Calculated properties

Formula  Space group  System  Method  Remark  Result
hexagonal ZrCoGa(11$\bar{2}$0) surface  P$\bar{6}$2m, No. 189  2 Ga termination above 3 Co and, on the other side, Ga termination above 2 Zr  r²SCAN  -  mean E$_{surf}$ 2.09 J m⁻²; average isotropic surface stress (positive = tensile) 1.6 N/m
tetragonal V$_{2}$MnRu(100) surface  P4/mmm, No. 123  2 V termination above MnRu  r²SCAN  -  WF 3.55 eV
Th2S5  Pbcn  As on S's site, site 8d at 0.1 0.4 0.15  r²SCAN with HSE06 band edges  further charges may be stable  number of unpaired spins in charge state +3 0.00; number of unpaired spins in charge state 0 1; number of unpaired spins in charge state -1 0.00
monoclinic Ca$_{4}$SiN$_{4}$(10$\bar{1}$) surface  P2$_{1}$/c, No. 14  Ca termination above Ca and 2 N  r²SCAN  -  displacement of surface calcium atoms away from the middle of the slab -0.35 angstrom
rhombohedral Ba$_{2}$MgB$_{6}$O$_{12}$  R$\bar{3}$, No. 148  oxygen vacancy, Wyckoff site 18f, x = 0.05, y = 0.22, z = 0.41, optimal growth conditions for forming this defect  r²SCAN with HSE06 band edges  -  formation energy in the +2 charge state with the Fermi level at the valence band maximum -4.50 eV; formation energy in the 0 charge state with the Fermi level at the valence band maximum 1.60 eV; formation energy in the -1 charge state with the Fermi level at the valence band maximum 7.41 eV; formation energy in the -2 charge state with the Fermi level at the valence band maximum 13.87 eV
rubidium tungsten bromide (Rb2WBr6)  C2/m, no. 12  (110)-oriented surface, outermost layer RbBr3, subsurface W, from the bulk band edges  HSE06  -  ionisation energy 5.73 eV
tetragonal Ba$_{2}$ZnF$_{6}$  I4/mmm, No. 139  -  r²SCAN with HSE06 band edges  only lower bounds  n-type Fermi-level limit below the conduction band edge 2.30 eV
monoclinic Ca$_{2}$Ir$_{2}$Si(110) surface  C2/c, No. 15  Ca termination above Ir  r²SCAN  -  surface energy σ 1.27 J m⁻²
monoclinic YAu$_{3}$Si$_{2}$(100) surface  C2/m, No. 12  Si termination above Au  r²SCAN  -  WF 4.23 eV
Y$_{2}$Sc$_{2}$Ir$_{7}$Ge$_{6}$  Im$\bar{3}$m, No. 229  random solid solution  r²SCAN  -  mixing energy per atom (ΔE$_{mix}$) 5.1 meV atom⁻¹; mixing enthalpy interaction parameter 0.087 eV per shared site; ρ 12.1 g/cm^3; relative volume deviation from Vegard's law 0.0 %
orthorhombic chromium(II) chloride (CrCl$_{2}$)  Pnnm, No. 58  (110) facet, Cl termination above Cl and 2 Cr  r²SCAN+U  -  directionally averaged tensile surface stress 0.1 N/m
CoMoF6  R-3  (0001) surface, ending in 3 F over Mo, from the bulk band edges  HSE06  -  electron affinity 5.95 eV
monoclinic Y$_{2}$BC  C2/m, No. 12  -  r²SCAN+rVV10  -  exfoliation energy per unit area 106.1 meV/Å^2; E$_{exfoliation}$ 329 meV atom⁻¹; monolayer DOS at E$_{F}$ 0.61 per eV per atom; Φ$_{monolayer}$ 3.34 eV; monolayer total magnetic moment 0.89 μB per formula unit
tetragonal Ba$_{2}$CuF$_{6}$(102) surface  I4/mmm, No. 139  a half layer of F termination above Ba, from the bulk band edges  r²SCAN  -  electron affinity 4.77 eV
CeRu4P12  Im-3  (100) surface, ending in 4 P over 4 Ru, from the bulk band edges  r²SCAN  -  ionisation energy 5.16 eV
monoclinic Na$_{2}$Ba$_{2}$B$_{10}$O$_{17}$(OH)$_{2}$(10$\bar{1}$) surface  C2, No. 5  OH (out of BOH) termination above O, BaBO$_{2}$, B, B (out of BOH) and BO$_{2}$  r²SCAN  -  displacement of surface hydrogen atoms away from the middle of the slab -0.09 angstrom; displacement of surface oxygen atoms away from the middle of the slab -0.02 angstrom
tetragonal LaMnIrSi$_{2}$(001) surface  I$\bar{4}$m2, No. 119  La termination above Si  r²SCAN  -  WF 2.46 eV
orthorhombic CaY$_{2}$S$_{4}$  Pnma, No. 62  neutral sulfur vacancy, S-rich growth conditions, 4c site at fractional coordinates (0.03, 0.25, 0.88)  r²SCAN  -  unrelaxed formation energy E$_{f}$ 5.01 eV
monoclinic Ti$_{3}$Te$_{4}$(20$\bar{1}$) surface  C2/m, No. 12  Te termination above Te and Ti  r²SCAN+rVV10  -  directionally averaged tensile surface stress 0.9 N/m
cubic La$_{5}$Ru$_{3}$Al$_{2}$(100) surface  I2$_{1}$3, No. 199  a half layer of La$_{2}$Ru$_{2}$ termination above La  r²SCAN  -  surface energy σ 1.08 J m⁻²
Zn4BeS5  I-4m2  (001) surface, ending in half a plane of Be over S  r²SCAN  -  surface energy σ 0.79 J m⁻²
tetradymite-type Bi$_{2}$Te$_{2}$Se  R$\bar{3}$m, No. 166  tellurium-on-selenium antisite, at the allowed chemical potentials that minimize its formation energy  r²SCAN+rVV10 with HSE06 band edges  -  formation energy in the 0 charge state with the Fermi level at the valence band maximum 0.15 eV
orthorhombic TmNiGe$_{2}$(010) surface  Cmcm, No. 63  Ge termination above Tm  r²SCAN  -  directionally averaged tensile surface stress 1.1 N/m
3R-molybdenum disulphide  -  substitutional nitrogen impurity at the sulfur site, 3a site at (0, 0, 0.25)  r²SCAN+rVV10 with HSE06 band edges  -  number of unpaired spins in charge state 0 1; number of unpaired spins in charge state -1 0.00